First-principles data

r2SCAN predicts that a random substitutional alloy of Ti3Al0.5Ge0.5C2 (space group P6_3/mmc) has a ΔE_mix of -5.9 meV/atom, an interaction parameter Ω of -0.142 eV per shared site, a volumetric mass density of 4.84 g cm⁻³ and a volume expansion relative to Vegard's rule of -0.2 %.
r2SCAN predicts that a random substitutional alloy of Al0.254Ni0.746 (space group Fm-3m) has a ΔE_mix of -294.6 meV/atom, an interaction parameter Ω of -1.555 eV per shared site, a spin magnetisation per atom of 0.24 μB per atom, a volumetric mass density of 7.54 g cm⁻³ and a volume expansion relative to Vegard's rule of -5.1 %.
r2SCAN gives a random substitutional alloy of SrIr0.5Rh1.5 (space group Fd-3m) a ΔE_mix of -2.1 meV/atom, an interaction parameter Ω of -0.017 eV per shared site, a spin magnetisation per atom of 0.19 μB per atom, a volumetric mass density of 9.85 g cm⁻³ and a volume expansion relative to Vegard's rule of 0.0 %.
r²SCAN+U predicts that a random substitutional alloy of Gd0.875Y0.125TiO3 (space group Pnma) has a ΔE_mix of 0.3 meV/atom, an interaction parameter Ω of 0.012 eV per shared site, a spin magnetisation per atom of 1.02 μB per atom, a volumetric mass density of 6.87 g cm⁻³ and a volume expansion relative to Vegard's rule of 0.0 %.